| compound | symmetry | method | result |
|---|---|---|---|
| CuH6Pb | R-3m, no. 166 | DFT-r2SCAN | mass per unit volume 6.303 g/cm3; avg. NN distance r_NN 1.687 Å; a 4.389 Å; cell length c 13.11 Å; average distance from the Cu site to its 6 nearest neighbors 1.561 Å |
| C8H5BrN2O6 | P-1, no. 2 | rVV10 | mass per unit volume 2.035 g/cm3; avg. NN distance r_NN 1.247 Å; a 4.790 Å; unit-cell edge length b 9.453 Å; cell length c 11.62 Å; avg. 1NN shell distance (Br site) 1.899 Å |
| Mo2NbPt2Si6 | Cm, no. 8 | DFT-r2SCAN | mass per unit volume 8.819 g/cm3; avg. NN distance r_NN 2.502 Å; a 8.852 Å; unit-cell edge length b 3.322 Å; cell length c 11.14 Å; lattice angle β of the conventional cell 104.1 ° |
| AlPdTcTi | F-43m, no. 216 | DFT-r2SCAN | mass per unit volume 8.033 g/cm3; avg. NN distance r_NN 2.656 Å; a 6.134 Å; average distance from the Pd site to its 8 nearest neighbors 2.656 Å |
| Pb2Ge3Se5 | R-3m | DFT-r2SCAN | mass per unit volume 6.825 g/cm3; avg. NN distance r_NN 2.884 Å; a 4.118 Å; cell length c 51.05 Å; average distance from the Pb site to its 6 nearest neighbors 3.054 Å |
| Co2Fe9Pd | P4/mmm, no. 123 | DFT-PBEsol | mass per unit volume 8.758 g/cm3; avg. NN distance r_NN 2.443 Å; a 4.012 Å; cell length c 8.562 Å; average distance from the Fe site to its 12 nearest neighbors 2.580 Å |
| Al2CrNb3Si2 | P3m1, no. 156 | DFT-PBEsol | mass per unit volume 5.554 g/cm3; avg. NN distance r_NN 2.469 Å; a 3.416 Å; cell length c 13.04 Å; average distance from the Si site to its 6 nearest neighbors 2.420 Å |
| Se7Sn3Te3Ti2 | P3m1, no. 156 | r²SCAN+rVV10 | mass per unit volume 5.775 g/cm3; avg. NN distance r_NN 2.704 Å; a 3.802 Å; average distance from the Sn site to its 6 nearest neighbors 2.773 Å |
| S3SeSn4Te4 | Cm, no. 8 | r²SCAN+D3(BJ) | mass per unit volume 5.656 g/cm3; avg. NN distance r_NN 2.721 Å; a 12.94 Å; unit-cell edge length b 7.842 Å; cell length c 9.053 Å; lattice angle β of the conventional cell 132.1 ° |
| Ru3Co2Al5 | P2/m | DFT-r2SCAN | mass per unit volume 7.355 g/cm3; avg. NN distance r_NN 2.505 Å; a 6.529 Å; unit-cell edge length b 2.944 Å; cell length c 6.530 Å; lattice angle β of the conventional cell 90.01 ° |
| Co2Fe2Ni3 | Imm2, no. 44 | DFT-PBEsol | mass per unit volume 9.068 g/cm3; avg. NN distance r_NN 2.442 Å; a 2.462 Å; unit-cell edge length b 3.484 Å; cell length c 17.32 Å; avg. 1NN shell distance (Ni site) 2.582 Å |
| Ge4MoTi2V4W | Cm, no. 8 | DFT-r2SCAN | mass per unit volume 8.057 g/cm3; avg. NN distance r_NN 2.590 Å; a 9.352 Å; unit-cell edge length b 6.203 Å; cell length c 6.601 Å; lattice angle β of the conventional cell 110.6 ° |